crystal  space group  system  theory  atomic volume [Å^3/atom]
Bi4Sb3Se  Pm  -  OFR2  30.7
KMgBiCl₆  P312, #149  at 3 GPa  r2SCAN  26.4